DFT results

Task: estimate the DFT-HSE06 result for an O vacancy near the interface of amorphous Al2O3 on bixbyite In2O3(001) (0.0 Å into the bixbyite In2O3 from interface 1, total charge +1, reaction: H in the O vacancy → the vacancy + H on a nearby anion) (remark: one path at one site in one model; not checked against measurements).
Answer: forward barrier 1.94 eV

Task: estimate the harmonic transition-state theory on r²SCAN+rVV10//rev-vdW-DF2 result for CH$_{2}$CHCH$_{2}$O(a) → CH$_{2}$CHCHO(a) + H(a) on the Cu(111) facet (remark: the same calculation in rev-vdW-DF2 missed its lab check on barriers).
Answer: log10 of the forward rate constant in s⁻¹ (200 °C) 5.6, log10 of the forward rate constant in s⁻¹ (300 °C) 6.9, log10 of the forward rate constant in s⁻¹ (400 °C) 7.8 and log10 of the backward rate constant in s⁻¹ (300 °C, per site at unit coverages) 6.2

Q: What does r²SCAN+rVV10 give for the band of the wag of NH2 bonded to two Si (one mode per cell) at the reacting site before the step N-MoCl4* + NH3 → N-MoCl3(NH2)* + HCl (earlier: MoCl5 binds at N-H and loses Cl as HCl; one surface proton had also moved) on (0001) surface of β-Si$_{3}$N$_{4}$ bearing 6.0 NH$_{2}$ and 6.0 NH per square nanometer (supercell cross-section 1.5 nm²) (remark: not checked against measurements)?
A: The infrared intensity (per cell, field normal to the surface) is 11 km/mol.

Q: What does transition-state theory on r²SCAN+rVV10 give for the reaction Si-O + H2 → Si-H + H-O of one molecule with one Si-O bond in amorphous silicon oxycarbide with 9% C and no H (modelled as Si42C10O64) (at one 1.68 Å bond picked for a low product, with the attacked Si bonded to 3 O and 1 C, and the leaving O to 2 Si at an angle of 125° to the bond) (remark: not checked against measurements; the glass is a bond-switching model; no tunnelling or back reaction)?
A: The log10 of the prefactor in s⁻¹ (including the zero-point term, 900 °C) is 9.1.

Task: estimate the r²SCAN-D4//ωB97X-D3(BJ) result for the gas-phase dissociative ionization e⁻ + GeF4(NCMe) → GeF4⁺ + MeCN + 2 e⁻ (NCMe: acetonitrile) (remark: not checked against measurements).
Answer: thermochemical threshold energy at 0 K 14.65 eV

Task: estimate the rev-vdW-DF2 result for the surface reaction SiCl$_{2}$F(ads) → SiCl$_{2}$(ads) + F(ads) on C49-TiSi$_{2}$(021) with Si termination (lattice parameters a < c < b).
Answer: F-Si distance in the transition state (breaking bond) 2.09 Å, magnitude of the transition state's imaginary frequency (rigid slab) 181 cm-1, net Bader charge on the adsorbate in the transition state -0.87 e and zero-point correction to the forward barrier -0.05 eV

Task: estimate the r²SCAN+rVV10//rev-vdW-DF2 result for CH$_{3}$CHCH$_{2}$N(CH$_{3}$)CH$_{3}$* dissociation to CH$_{3}$CCH$_{2}$N(CH$_{3}$)CH$_{3}$* + H* on the NiSi(111) surface exposing both Ni and Si (remark: not checked against measurements).
Answer: reaction energy (each species adsorbed separately) -0.28 eV

Task: estimate the DD-r²SCAN result for V$_{\mathrm{Hf}}$ in m-HfO$_{2}$ (total magnetic moment 1 μB for q = -3 and 0 μB for q = -4) (remark: one charge is never the lowest (negative U)).
Answer: mass-weighted displacement ΔQ between the charge states (-3/-4) 3.58 amu^½ Å and largest displacement of an atom between the charge states (-3/-4) 0.25 Å

Task: estimate the LAK ΔSCF on r²SCAN geometries result for the O atom (of those within 4 Å) whose 1s level changes most at interstitial H (charge -1) in amorphous multicomponent oxide with In, Ga and Zn cations in a mole ratio of 2:2:1 (remark: not checked against measurements; a learned potential made the glass; some sites aren't minima in HSE06; some sites include a lasting rearrangement of the glass; most sites probably have a lower form).
Answer: scatter (1σ) of the core-level O 1s binding-energy shift (over 32 sites) 0.45 eV

Q: What does LC-ωPBE-D3(BJ)/SMD//B3LYP-D4 give for the aqueous cleavage of the Si-N bond of Si(NH2)2(OH)-NHSiH3 (a cluster model of silicon nitride) by HF2⁻ with NH4⁺ (3 further explicit waters, etchant at 1 mol/L, its parts already together, associative path) (remark: this method missed its lab check; probably overstates the barrier, as another protonated group would leave first; ωB97M-V's Si-N barriers are far below those from measured etch rates)?
A: The Gibbs energy barrier at 25 °C (largest rise from the reactants or any minimum reached first) is 43.9 kJ/mol and the log10 of the Eyring rate per bond in s⁻¹ (25 °C, 1 mol/L of preassociated etchant) is 5.1.

Task: estimate the LAK result for LiBaGe2 [Pnma] (r2SCAN structure, axes b < a < c).
Answer: product ρλ of resistivity and mean free path (constant mean free path, along a) 24.1 ×10⁻¹⁶ Ω m², product ρλ of resistivity and mean free path (constant mean free path, along b) 30.6 ×10⁻¹⁶ Ω m², product ρλ of resistivity and mean free path (constant mean free path, along c) 411 ×10⁻¹⁶ Ω m² and product ρλ of resistivity and mean free path (constant mean free path, from the conductivity's mean over directions) 39.1 ×10⁻¹⁶ Ω m²

Q: What does ωB97M-V//ωB97X-D3(BJ) give for the gas-phase oxygen transfer MoOCl4 + CO → MoCl4 + CO2 (remark: this method missed its lab check on transition metals' reaction enthalpies)?
A: The reaction enthalpy at 298 K is -113.5 kJ/mol, the Gibbs energy of reaction at 100 °C and 1 bar is -116.5 kJ/mol, the Gibbs energy of reaction at 200 °C and 1 bar is -116.5 kJ/mol, the Gibbs energy of reaction at 300 °C and 1 bar is -116.4 kJ/mol and the Gibbs energy of reaction at 400 °C and 1 bar is -116.1 kJ/mol.